DFT results

Compound, Case, Method, Remark, Result
Pca2_1 ZrO2 (111) slab in vacuum (5 cation layers), "c-axis polarization, 3 H2O added to each side of the slab, in-plane cell area 46 Å²", r²SCAN+rVV10, not checked against measurements; sensitive to the arrangement of H; the k-mesh can miss a band edge, ionisation energy EI on the P+ side 5.30 eV; ionization potential (IP) of the negative polar face 7.03 eV; depth of the conduction band minimum below the vacuum level of the positive polar face 1.70 eV; electron affinity of the negative polar surface 3.43 eV; computed energy gap (counting any surface states) 3.59 eV
Pca2_1 Hf0.5Zr0.5O2 (110) slab in vacuum (3 cation layers), "polar c axis, layer-by-layer Hf/Zr ordering, no adsorbates", r²SCAN+rVV10, not checked against measurements; it may have no barrier to the lower form; only metastable; the k-mesh can miss a band edge, E_vac − E_VBM at the surface with the higher E_vac 5.15 eV; IP (surface with the lower vacuum level) 5.11 eV; χ (face with higher E_vac) 1.79 eV; electron affinity relative to the lower of the film's two vacuum levels 1.76 eV; computed energy gap (counting any surface states) 3.35 eV
a free-standing (001) film of 6 cation layers cut from antipolar orthorhombic (Pbca) HfO2, "indexed on a 10.0 × 5.2 × 5.0 Å cell, bare", one-shot HSE06 on r²SCAN+rVV10 orbitals and geometries, not checked against measurements; the k-mesh can miss a band edge, energy from the valence band maximum to the vacuum level (average of both surfaces) 7.84 eV; electron affinity referenced to the mean vacuum level of the two surfaces 2.62 eV; computed energy gap (counting any surface states) 5.22 eV